Calculated properties

[transition-state theory on rev-vdW-DF2//r2SCAN+rVV10] amorphous HfO₂ surface bearing 6.7 OH groups per nm², reaction O-[C4H12NSi]* + HfCl4 → O-HfCl3* + [C4H12NSi]Cl at a full inhibitor layer of bis(dimethylamino)dimethylsilane (bound by SiMe2(NMe2)2 + H* → SiC4H12N* + C2H7N; 1.7 per nm²), less one molecule per cell,, 1.19 nm² surface unit cell, gas-phase pressure of 10 Pa (remark: not checked against measurements; from a constrained structure, not a true saddle; one patch of a glass that a learned potential made; other bonds change too; with estimated vibrations): log10 of the rate constant of the reaction from the adsorbed state in s⁻¹ (250 °C) = -3.2
[CCSD(T)//PBE0-D3(BJ)] gas-phase reaction Ti(tBu)(NMe2)3 → TiH(NMe2)3 + Me2C=CH2 (remark: not checked against measurements): reaction enthalpy at 298 K = 95.7 kJ/mol
[RPBE] TaInS₂ (P6̄m2, No. 187): lattice constant a = 3.367 Å, lattice constant c = 9.139 Å
[r2SCAN on HSE06 geometries] quartz (silicon dioxide) (P3₂21, No. 154), Ptᵢ, charge -1, spin 1/2, about C1 symmetry, nucleus: Si with 4 O at 1.66 to 1.86 Å and 1 Pt at 2.20 Å, 2.2 Å from the atom with the most spin (remark: this charge is never the stable one): net spin on the atom (in its Voronoi cell) = 0.049 electrons
[LDA] polar orthorhombic (Pca21) Hf0.5Zr0.5O2 with S on 3.12% of the anion sites, stress-free, one quasi-random Hf16Zr16O62S2 cell, single domain, axis 1 the long one and 3 along the polarization as counted from fluorite (remark: not checked against measurements): elastic constant C44 = 79 GPa, elastic constant C55 = 97 GPa, elastic constant C66 = 134 GPa
[non-spin-polarized r2SCAN+rVV10//rev-vdW-DF2 in VASP] reaction CH3CH2CHC* → CH3CHCHC* + H* on θ-CuAl2(001) (remark: the same calculation in rev-vdW-DF2 missed its lab check; these minima needn't be the lowest): forward barrier from the local minimum just before the transition state = 0.974 eV, reverse barrier from the local minimum just after the transition state = 0.437 eV
[LAK on r2SCAN geometries] amorphous In-Ga-Zn-O (In:Ga:Zn = 3:1:1), Zn atom (bonded to 4 O; to 5 O without the defect; 2.11 Å from the defect) at an O vacancy (charge 0; the missing O was bonded to 2 In and 2 Zn; nearest metals In at 1.7 Å, Zn at 2.1 Å, In at 2.2 Å, Zn at 2.6 Å and Ga at 3.2 Å) (remark: such values missed their lab check; a learned potential made the glass): quadrupole coupling C_Q of ⁶⁷Zn = 35.3 MHz
[r2SCAN] layered hexagonal (held flat) AlN with Mg on 33.3% of the cation sites and V on 16.7% of the cation sites, stress-free, one quasi-random Al24Mg16V8N48 cell (remark: not checked against measurements): energy relative to the wurtzite phase = 44.3 meV per formula unit
[RPBE//rev-vdW-DF2] elementary step COOH* → CO₂* + H* at the Co/Si-terminated (110) surface of CoSi₂ (remark: not checked against measurements): reaction energy (each species adsorbed separately) = 0.17 eV
[HSE06 ΔSCF on r2SCAN geometries] 4H-silicon carbide (P6₃mc, No. 186), V_C, 4H polytype, charge +2, on the C site with 4 Si at 1.89 Å, atom: C with 4 Si at 1.85 to 1.92 Å, 3.1 Å from the defect (remark: such values missed their lab check): core-level C 1s binding-energy shift (relative to the same site in the perfect crystal) = 0.97 eV, core-level C 1s binding-energy shift (relative to the mean over C's sites in the perfect crystal) = 0.99 eV
[r2SCAN+rVV10] clean Mo(110), reaction GaCl3 → GaCl2* + Cl* at a full inhibitor layer of aniline (bound by aniline → C6H6N* + ½ H2; 2.6 per nm²), less one molecule per cell,, A = 1.54 nm² per cell (remark: not checked against measurements; the top may be a constrained point on the way into the layer): transition-state energy (relative to the separated reactants) = -0.69 eV
[r2SCAN+rVV10] clean (101̄0)-oriented slab of wurtzite ZnO, reaction Zn(hfac)2* + 2 H* (on O) → Zn vacancy holding 2 H + Zn(hfac)2(g) at a top Zn atom (originally bonded to 3 O), surface area of 1.34 nm² per cell (remark: not checked against measurements; a state may be metastable; a structure isn't fully relaxed; crowded by its periodic images): desorption energy of the etch product = 3.31 eV
[RPBE] clean distorted cubic TaN(100) surface with an adsorbed Rh_6 cluster, most stable structure located, not reacted with the substrate (remark: the same calculation in r2SCAN+rVV10 missed its lab check; a larger cell may hold a lower, longer shape; rests on an intact structure that is metastable against reacting with the surface; a soft, vacancy-free slab, unlike the real crystal): energy to detach one atom as an isolated adatom = 1.14 eV
[ωB97M-V//ωB97X-D3(BJ)] gas-phase dissociative electron attachment e⁻ + Nb(NtBu)F → NbF⁻ + NtBu (remark: not checked against measurements; a ground state's spin is unsure): thermochemical threshold energy at 0 K = 4.29 eV
[r2SCAN] amorphous In-Ga-Zn-O (In:Ga:Zn = 2:1:3), O atom (neighbours Ga at 1.86 Å (which has 4 O), Zn at 2.10 Å (4 O), Zn at 2.19 Å (4 O), In at 2.19 Å (5 O); 2.37 Å from the defect) at an O vacancy (charge 0; the missing O was bonded to 2 In, 1 Ga and 1 Zn; nearest metals In at 1.9 Å, In at 2.2 Å, Ga at 2.4 Å, Zn at 3.0 Å and Zn at 3.4 Å) (remark: such values missed their lab check; a learned potential made the glass; includes a lasting rearrangement of the glass): quadrupole coupling C_Q of ¹⁷O = -1.84 MHz, field-gradient asymmetry η = 0.77
[r2SCAN + a Boltzmann size-effect model] AgCa (Cmcm, No. 63), (011) surface orientation, [100] transport direction, no grain boundaries, purely diffuse surface scattering (remark: not checked against measurements; its bulk resistivity comes from a calculation that missed its lab check): square-wire resistivity at 295 K (5 nm wide) = 38.0 μΩ cm, square-wire resistivity at 295 K (10 nm wide) = 26.7 μΩ cm, square-wire resistivity at 295 K (20 nm wide) = 20.8 μΩ cm
[LAK on r2SCAN geometries] amorphous In-Ga-Zn-O (In:Ga:Zn = 1:1:2), O atom (bonded to 2 In and 2 Zn at 1.95 to 2.14 Å), non-defective cell, melt-quench realization 1 (remark: such values missed their lab check; a learned potential made the glass): quadrupole coupling C_Q of ¹⁷O = -1.79 MHz
[rev-vdW-DF2] reaction Ni(iPr-amd)2* → Ni(CH3CH(CH2)NC(CH3)NCH(CH3)CH3)(iPr-amd)* + H* on Al/Ni-terminated NiAl(110), iPr-amd: N,N'-diisopropylacetamidinate: C-H distance in the transition state (breaking bond) = 1.60 Å, magnitude of the transition state's imaginary frequency (rigid slab) = 983 cm-1, net Bader charge on the adsorbate in the transition state = -1.40 e, zero-point correction to the forward barrier = -0.16 eV
[rev-vdW-DF2] CN adsorbed on Si-terminated tetragonal MoSi₂(112), in-plane cell area 1.24 nm² (remark: the surface itself rearranges; at best metastable in rev-vdW-DF2; lies above a mixture of thinner and denser layers in rev-vdW-DF2): work function (6.5 per nm²) = 8.15 eV, mean Bader charge per adsorbate (6.5 per nm²) = -0.83 e
[r2SCAN] baddeleyite (zirconium oxide), Hᵢ–V_Zr pair, charge -3, C1 symmetry, local vibrational mode: the 2nd highest of 2, a bend or wag of H across its bond to O (remark: the structure may be metastable in r2SCAN): share of the mode's kinetic energy (on the defect's H) = 0.91, share of the mode's kinetic energy (on an O 0.98 Å from the defect's H) = 0.06
[r2SCAN on HSE06 geometries] gallium(III) arsenide, Hᵢ–V_As pair, charge +1, spin 1/2, about Cs symmetry, nucleus: Ga with 4 As at 2.45 to 2.46 Å, 4.08 Å from the atom with the most spin (remark: this charge is never the stable one): net spin on the atom (in its Voronoi cell) = 0.027 electrons
[rev-vdW-DF2//r2SCAN+rVV10] amorphous Al2O3 with 7.2 OH per nm², tetraisopropoxohafnium adsorbed, 2.22 nm² cell (remark: not checked against measurements; includes a surface proton's move; one patch of a glass that a learned potential made; the slab has a lower form): molecular adsorption energy (negative if bound) = -2.32 eV
[r2SCAN] amorphous InGaZnO4, In atom (bonded to 5 O; 3.66 Å from the defect) at interstitial H (charge +1; as a hydroxyl; nearest metals Ga at 2.5 Å, Zn at 2.5 Å, Zn at 2.5 Å, Zn at 2.6 Å and Ga at 3.0 Å) (remark: not checked against measurements; a learned potential made the glass; without the cell's charged background, about 0.2 eV higher per unit of positive charge; with the core hole its sign may differ): initial-state In 1s binding-energy shift (relative to its element's mean in the defect-free film) = -0.36 eV, initial-state In 1s binding-energy shift (relative to the same atom without the defect) = 0.06 eV
[PBE0-D3(BJ)//ωB97X-D3(BJ)] gaseous SiHFCl, name: chlorofluorosilyl radical (remark: not checked against measurements): vertical ionization energy = 9.33 eV, vertical electron affinity = 1.17 eV, anion vertical detachment energy = 2.62 eV
[scalar-relativistic LDA] isolated neutral Cl–I atom pair, lowest-lying state found, measured from the free-atom dissociation limit (remark: not checked against measurements): interaction energy (1.2 Å apart) = 72.64 eV, interaction energy (1.3 Å apart) = 47.32 eV, interaction energy (1.4 Å apart) = 29.82 eV, interaction energy (1.5 Å apart) = 17.96 eV, interaction energy (1.6 Å apart) = 10.02 eV, interaction energy (1.8 Å apart) = 1.382 eV
[PBEsol on r2SCAN+rVV10 geometries] SrHfO₃ (perovskite, 8 f.u. cell, 1 Al in place of Hf, 1 F in place of O), zero-stress geometry in P1, lowest-energy atomic arrangement found, axes chosen so that apc ≤ bpc ≤ cpc (remark: not checked against measurements): mean Born effective charge of Al along a = 3.67 e, mean Born effective charge of Al along b = 3.69 e, mean Born effective charge of Al along c = 3.19 e, mean Born effective charge of O along a = -2.68 e, mean Born effective charge of O along b = -2.68 e, mean Born effective charge of O along c = -2.60 e
[PBEsol] cluster of 4 W atoms on a MoTe₂ monolayer, most stable structure located, not reacted with the substrate (remark: the same calculation in r2SCAN+rVV10 missed its lab check; an atom lies within the surface; includes the cost of raising sunken adatoms to the surface; rests on an intact structure that is metastable against reacting with the surface): binding energy per atom against isolated adatoms (positive if bound) = -0.20 eV, energy to detach one atom as an isolated adatom = 1.67 eV
[PBEsol] Cu on Ru(0001)-supported pseudomorphic bilayer Re (one adatom) (remark: the same calculation in r2SCAN+rVV10 missed its lab check on metal adatoms; the added element's arrangement is assumed): adsorption energy from the free atom (negative if bound) = -3.699 eV
[ωB97X-D3(BJ)] gaseous MoO2Et⁻, singlet, rearranged, anion of: ethyldioxomolybdenum: zero-point energy = 1.816 eV
[ωB97M-V//ωB97X-D3(BJ)] NH₂⁻ formation from V(NH₂)₄ by gas-phase DEA with loss of neutral V(NH₂)₃ (remark: not checked against measurements): thermochemical threshold energy at 0 K = 2.49 eV
[r2SCAN+rVV10] polar orthorhombic (Pca21) Hf0.5Zr0.5O2 with Sc on 6.25% of the cation sites and compensating vacancies on 1.56% of the O sites, (001) film at -2% biaxial strain, one quasi-random Hf15Zr15Sc2O63 cell, uniform polarization reversal with oxygen crossing the cation planes, through Pbcm: mean travel of the anions relative to the cations = 0.694 Å, effective charge of an anion over its travel = -1.96 e
[PBE0-D3(BJ)//ωB97X-D3(BJ)] reactant complex for gas-phase abstraction from RhCl(CO)₂ by SiCl₃ to give Rh(CO)₂ and SiCl₄, spin multiplicity 2 (remark: not checked against measurements): enthalpy at 298 K relative to the separated reactants = -170.6 kJ/mol